formula  symmetry  method  remark  formation energy [eV/atom]
LiAuCl2  R-3m  PBE  -  -0.8
PtCo3CuAl3  P4mm  PBE  -  -0.5
HfGeTiO6  Imm2  r2SCAN+rVV10  doubtful: it includes the strain energy of another functional's geometry  -2.7
Pb2TiSnO6  Fm-3m  PBEsol  -  -1.9
Na2TaNbO6  Fm-3m  revPBE  doubtful: it includes the strain energy of another functional's geometry  -2.4
In2GaSb3  P3m1  PBEsol+D3(BJ)  doubtful: it includes the strain energy of another functional's geometry  0.0
FeNiCl4  C2/m  PET-OMat-S (machine-learned potential)  doubtful: it includes the strain energy of another functional's geometry  -0.8
Zr2SnMoTe8  P2/m  LDA  not the ground state; doubtful: it includes the strain energy of another functional's geometry  -0.4
ZrPtSi2  Pmc2_1  PET-OMAD-S (machine-learned potential)  -  -0.7
Al2CaS4  Fd-3m  PBEsol  doubtful: it includes the strain energy of another functional's geometry  -1.4
ordered PbS0.8Se0.2  Immm  r2SCAN  doubtful: it includes the strain energy of another functional's geometry  -0.7
Pb3ZrSn2O9  P4mm  PBE  doubtful: it includes the strain energy of another functional's geometry  -1.6
Ti3VWC5  R3m  AM05  -  -0.6
L21 VCo2Si  -  SevenNet-l3i5 (machine-learned potential)  -  -0.5
Zr2SnO3  P-6m2  PW91  doubtful: it includes the strain energy of another functional's geometry  -2.1
NbTeF2  P4/mmm  SevenNet-l3i5 (machine-learned potential)  -  -1.7
TaNb2AsP2  Cm  PBEsol  doubtful: it includes the strain energy of another functional's geometry  -0.9
Cs2PbSnBr6  P4/mmm  PBE  -  -1.4
PdNi3Ge4  Pm  PBEsol  -  -0.4
In2AlN3  I-4m2  PBEsol  -  -0.4
WHfO4  P2_1/c  PBEsol  -  -2.6
V6FeGe  Pm-3  MACE-MPA-0 (machine-learned potential)  -  -0.2
WMo2VS8  P-6m2  SevenNet-l3i5 (machine-learned potential)  doubtful: it includes the strain energy of another functional's geometry  -0.8
TiY2Ge2  P4/mbm  PET-OMat-S (machine-learned potential)  -  -0.7
ordered Al2S1.5Se1.5  P2/m  PET-OMat-S (machine-learned potential)  doubtful: it includes the strain energy of another functional's geometry  -0.9
Pb3GeTe4  P4/mmm  WC  doubtful: it includes the strain energy of another functional's geometry  -0.3
Ge2SbGaS5  P3m1  PBEsol  doubtful: it includes the strain energy of another functional's geometry  -0.5
Hg2PCl  R3m  PBE  doubtful: it includes the strain energy of another functional's geometry  -0.2
MgCdSSe  R3m  PBEsol  -  -0.9
GeSb2Se2Te2  Pmm2  r2SCAN  doubtful: it includes the strain energy of another functional's geometry  -0.1
Pt2SSe2Te  Pm  PBE+D3(BJ)  -  -0.4
Zn7S2Se5  R3m  r2SCAN+D4  doubtful: it includes the strain energy of another functional's geometry  -0.9